Simulation summary

* AlH2Br adsorbed on Al-terminated Al3Ta(110): rev-vdW-DF2 ΔE_ZPE,ads 0.07 eV, Bader net charge Q_ads -0.94 e, work function shift on adsorption at 1 adsorbate per 1.4 nm² 0.41 eV, wavenumber of the stiffest harmonic adsorbate mode 1280 1/cm
* Al(C2H5)Cl2 adsorbed on the Al/Ir-terminated IrAl(110) surface: rev-vdW-DF2 ΔE_ZPE,ads 0.01 eV, Bader net charge Q_ads -0.01 e, work function shift on adsorption at 1 adsorbate per 1.02 nm² -0.02 eV, wavenumber of the stiffest harmonic adsorbate mode 2980 1/cm
* adsorbed SiCl2I2 on Si-terminated NbSi2(10-12): rev-vdW-DF2 ΔE_ZPE,ads 0.01 eV, Bader net charge Q_ads -0.01 e, work function shift on adsorption at 1 adsorbate per 1.53 nm² -0.44 eV, wavenumber of the stiffest harmonic adsorbate mode 565 1/cm
* SiF2 adsorbed on Si-terminated IrSi(011) (axes b < a < c): rev-vdW-DF2 ΔE_ZPE,ads 0.07 eV, Bader net charge Q_ads 0.67 e, work function shift on adsorption at 1 adsorbate per 1.57 nm² 0.22 eV, wavenumber of the stiffest harmonic adsorbate mode 850 1/cm
* CH3CHCH2 adsorbed on Mo/Si-terminated tetragonal MoSi2(110): rev-vdW-DF2 ΔE_ZPE,ads -0.01 eV, Bader net charge Q_ads -1.29 e, work function shift on adsorption at 1 adsorbate per 1.25 nm² -0.34 eV, wavenumber of the stiffest harmonic adsorbate mode 2985 1/cm
* CH2NH(ads) on Ru(10-15): rev-vdW-DF2 ΔE_ZPE,ads 0.07 eV, Bader net charge Q_ads -0.34 e, work function shift on adsorption at 1 adsorbate per 1.35 nm² -0.31 eV, wavenumber of the stiffest harmonic adsorbate mode 3374 1/cm
* adsorbed Si2H6 on Si-terminated Mo3Si(110): rev-vdW-DF2 (remark: an adsorbate has partly split) ΔE_ZPE,ads 0.02 eV, Bader net charge Q_ads -0.54 e, work function shift on adsorption at 1 adsorbate per 1.35 nm² 0.00 eV, wavenumber of the stiffest harmonic adsorbate mode 2114 1/cm
* WCl5(ads) on W(110): rev-vdW-DF2 (remark: some starts fell apart, so it may be short-lived) ΔE_ZPE,ads 0.02 eV, Bader net charge Q_ads -1.53 e, work function shift on adsorption at 1 adsorbate per 1.14 nm² 0.55 eV, wavenumber of the stiffest harmonic adsorbate mode 319 1/cm
* Co(EtCp)2 adsorbed on Al/Co-terminated CoAl(110): rev-vdW-DF2 ΔE_ZPE,ads -0.02 eV, Bader net charge Q_ads -0.16 e, work function shift on adsorption at 1 adsorbate per 1.6 nm² -1.39 eV, wavenumber of the stiffest harmonic adsorbate mode 3150 1/cm
* SiClF3 adsorbed on Ni/Si-terminated NiSi(111): rev-vdW-DF2 ΔE_ZPE,ads 0.02 eV, Bader net charge Q_ads -0.05 e, work function shift on adsorption at 1 adsorbate per 1.16 nm² 0.00 eV, wavenumber of the stiffest harmonic adsorbate mode 964 1/cm
* CoH(PF3)4(ads) on Co(0001): rev-vdW-DF2 ΔE_ZPE,ads 0 eV, Bader net charge Q_ads -0.16 e, work function shift on adsorption at 1 adsorbate per 1.33 nm² -0.16 eV, wavenumber of the stiffest harmonic adsorbate mode 1840 1/cm
* adsorbed AlH(CH3)Cl on Al-terminated RuAl(100): rev-vdW-DF2 ΔE_ZPE,ads 0.05 eV, Bader net charge Q_ads -0.40 e, work function shift on adsorption at 1 adsorbate per 1.07 nm² 0.43 eV, wavenumber of the stiffest harmonic adsorbate mode 2999 1/cm
* H2/RhSi(011) (MnP-type, Si-terminated, axes b < a < c): rev-vdW-DF2 ΔE_ZPE,ads 0.04 eV, Bader net charge Q_ads -0.01 e, work function shift on adsorption at 1 adsorbate per 1.58 nm² 0.00 eV, wavenumber of the stiffest harmonic adsorbate mode 4259 1/cm
* CH4 adsorbed on Al-terminated γ-TiAl(110): rev-vdW-DF2 ΔE_ZPE,ads 0.02 eV, Bader net charge Q_ads -0.03 e, work function shift on adsorption at 1 adsorbate per 1.37 nm² -0.02 eV, wavenumber of the stiffest harmonic adsorbate mode 3054 1/cm
* Al(CH3CH(CH2)CH3)2(iPr-amd) adsorbed on Al-terminated θ-CuAl2(001), iPr-amd: N,N'-diisopropylacetamidinate: rev-vdW-DF2 ΔE_ZPE,ads -0.02 eV, Bader net charge Q_ads -0.18 e, work function shift on adsorption at 1 adsorbate per 1.83 nm² -0.16 eV, wavenumber of the stiffest harmonic adsorbate mode 3019 1/cm
* HMe-amd adsorbed on Si-terminated NiSi2(111), HMe-amd: N,N'-dimethylacetamidine: rev-vdW-DF2 ΔE_ZPE,ads 0.07 eV, Bader net charge Q_ads -0.10 e, work function shift on adsorption at 1 adsorbate per 1.15 nm² -1.67 eV, wavenumber of the stiffest harmonic adsorbate mode 3075 1/cm
* SiHCl3 adsorbed on Ni-terminated δ-Ni2Si(100) (axes b < a < c): rev-vdW-DF2 (remark: some starts fell apart, so it may be short-lived) ΔE_ZPE,ads -0.03 eV, Bader net charge Q_ads -0.15 e, work function shift on adsorption at 1 adsorbate per 1.05 nm² 0.46 eV, wavenumber of the stiffest harmonic adsorbate mode 1837 1/cm
* CH3C(CH2)OH adsorbed on the Al/Rh-terminated RhAl(110) surface: rev-vdW-DF2 ΔE_ZPE,ads 0.02 eV, Bader net charge Q_ads -0.31 e, work function shift on adsorption at 1 adsorbate per 1.01 nm² -0.82 eV, wavenumber of the stiffest harmonic adsorbate mode 3394 1/cm
* atomic F adsorbed on Si-terminated C54-TiSi2(111): rev-vdW-DF2 ΔE_ZPE,ads 0.05 eV, Bader net charge Q_ads -0.87 e, work function shift on adsorption at 1 adsorbate per 1.36 nm² 0.27 eV, wavenumber of the stiffest harmonic adsorbate mode 590 1/cm
* CH3C(O)CHCCH2(ads) on Mo(321): rev-vdW-DF2 ΔE_ZPE,ads -0.02 eV, Bader net charge Q_ads -1.69 e, work function shift on adsorption at 1 adsorbate per 1.11 nm² -0.43 eV, wavenumber of the stiffest harmonic adsorbate mode 3034 1/cm
* cyclo[C(CH3)CH2CH2CH2CH] adsorbate on PtSi(011) with Si termination (axes b < a < c): rev-vdW-DF2 ΔE_ZPE,ads 0.04 eV, Bader net charge Q_ads -1.08 e, work function shift on adsorption at 1 adsorbate per 1.58 nm² -0.44 eV, wavenumber of the stiffest harmonic adsorbate mode 2991 1/cm
* adsorbed TaF5 on Si-terminated TaSi2(10-12): rev-vdW-DF2 ΔE_ZPE,ads 0 eV, Bader net charge Q_ads -0.35 e, work function shift on adsorption at 1 adsorbate per 1.53 nm² 0.33 eV, wavenumber of the stiffest harmonic adsorbate mode 677 1/cm
* CH2CHCHCH2(ads) on Rh(111): rev-vdW-DF2 ΔE_ZPE,ads 0.04 eV, Bader net charge Q_ads -0.07 e, work function shift on adsorption at 1 adsorbate per 1.01 nm² -0.81 eV, wavenumber of the stiffest harmonic adsorbate mode 3091 1/cm
* SiH2Cl2 adsorbate on Ru/Si-terminated RuSi(110) in the CsCl structure: rev-vdW-DF2 (remark: some starts fell apart, so it may be short-lived) ΔE_ZPE,ads -0.05 eV, Bader net charge Q_ads -0.02 e, work function shift on adsorption at 1 adsorbate per 0.97 nm² 0.17 eV, wavenumber of the stiffest harmonic adsorbate mode 1759 1/cm
* C6H6 adsorbed on Cu(111): rev-vdW-DF2 ΔE_ZPE,ads 0.01 eV, Bader net charge Q_ads 0.03 e, work function shift on adsorption at 1 adsorbate per 0.9 nm² -0.70 eV, wavenumber of the stiffest harmonic adsorbate mode 3092 1/cm
* TiCl4 adsorbed on N/Ti-terminated TiN(100): rev-vdW-DF2 ΔE_ZPE,ads 0.03 eV, Bader net charge Q_ads -0.90 e, work function shift on adsorption at 1 adsorbate per 1.07 nm² 1.20 eV, wavenumber of the stiffest harmonic adsorbate mode 354 1/cm
* SiH3OC(CF3)(CHC(CF3)(O))* on Ir(211): rev-vdW-DF2 (remark: some starts fell apart, so it may be short-lived) ΔE_ZPE,ads -0.02 eV, Bader net charge Q_ads -0.61 e, work function shift on adsorption at 1 adsorbate per 1.82 nm² 0.03 eV, wavenumber of the stiffest harmonic adsorbate mode 3066 1/cm
* cyclo[CH2CH2CH2CHCH] adsorbed on Si-terminated HfSi(210) (axes b < c < a): rev-vdW-DF2 ΔE_ZPE,ads 0.01 eV, Bader net charge Q_ads -0.11 e, work function shift on adsorption at 1 adsorbate per 1.07 nm² -0.59 eV, wavenumber of the stiffest harmonic adsorbate mode 3097 1/cm
* Co(acac)2 adsorbed on Co/Si-terminated CoSi(100), acac: acetylacetonate: rev-vdW-DF2 ΔE_ZPE,ads 0 eV, Bader net charge Q_ads -0.31 e, work function shift on adsorption at 1 adsorbate per 1.56 nm² -0.92 eV, wavenumber of the stiffest harmonic adsorbate mode 3099 1/cm
* C6H6 adsorbed on the Si-terminated TiSi(210) surface (b < c < a): rev-vdW-DF2 ΔE_ZPE,ads 0.02 eV, Bader net charge Q_ads -0.04 e, work function shift on adsorption at 1 adsorbate per 0.97 nm² -0.52 eV, wavenumber of the stiffest harmonic adsorbate mode 3098 1/cm
* CH2C(OH)CHCO(ads) on Ni(111): rev-vdW-DF2 ΔE_ZPE,ads -0.02 eV, Bader net charge Q_ads -0.69 e, work function shift on adsorption at 1 adsorbate per 0.85 nm² -0.54 eV, wavenumber of the stiffest harmonic adsorbate mode 3558 1/cm
* MoF4 adsorbed on Si-terminated Mo5Si3(110): rev-vdW-DF2 ΔE_ZPE,ads 0.06 eV, Bader net charge Q_ads -1.15 e, work function shift on adsorption at 1 adsorbate per 1.01 nm² 0.45 eV, wavenumber of the stiffest harmonic adsorbate mode 629 1/cm